DFT results

formula; symmetry; theory; formation energy [eV per atom]
Ba2Mn2P2O; R-3m, #166; r2SCAN; -1.44